DFT results

tetragonal Cs2RbF3 (space group No. 139), +1.2% (110) biaxial strain | MACE-MPA-0 (machine-learned potential) | volume: 27.2 Å³/atom
ZnSn3O4, two-dimensional crystal | HSE06@PBE | calculated band gap: 3.45 eV
cubic K3MoBr6 (space group No. 225), keeping the K3MoCl6 lattice | HSE06@PBE | magnetic moment: 0.30 μB/atom
orthorhombic LiGaSiO4 (space group No. 24), pressurized to 3 GPa | r2SCAN | lattice constant a: 6.728 Å | lattice constant b: 6.410 Å | lattice constant c: 6.692 Å | density: 3.883 g/cm³ | mean distance to the nearest neighbour: 1.702 Å | mean distance from the Li site to its 4 nearest neighbours: 1.903 Å